DFT results

When LiIn<sub>3</sub> in P6<sub>3</sub>/mmc is calculated with rSCAN (remark: doubtful: it includes the strain energy of another functional's geometry), the E<sub>f</sub> is -0.18 eV/atom.
We ran PBE on LiAsSe2 in Cc and found that its E<sub>f</sub> is -0.56 eV/atom.
We ran WC on TiFeO3 in R3c (remark: doubtful: it includes the strain energy of another functional's geometry) and found that its E<sub>f</sub> is -2.25 eV/atom. In experiments on TiFeO3 (trigonal, R-3), the formation enthalpy is -1235 kJ/mol (298 K).
We ran SCAN on germanium selenide (GeSe) in F-43m (remark: doubtful: it includes the strain energy of another functional's geometry) and found that its E<sub>f</sub> is 0.10 eV/atom. Experiment gives GeSe (Pnma) a formation enthalpy of -50.3 kJ/mol (298.15 K, fluorine combustion calorimetry).
When Ga<sub>3</sub>SbTe<sub>6</sub> in R3m is calculated with r²SCAN+D3(BJ), the E<sub>f</sub> is -0.19 eV/atom.
We ran PBEsol on AgCu6In5 in P3m1 and found that its E<sub>f</sub> is 0.20 eV/atom.
We ran r²SCAN+rVV10 on In<sub>4</sub>Sb<sub>2</sub>STe<sub>8</sub> in C2/m and found that its E<sub>f</sub> is -0.34 eV/atom.
When In<sub>2</sub>SbI in P-6m2 is calculated with PET-OMAD-S (machine-learned potential) (remark: doubtful: it includes the strain energy of another functional's geometry), the E<sub>f</sub> is -0.03 eV/atom.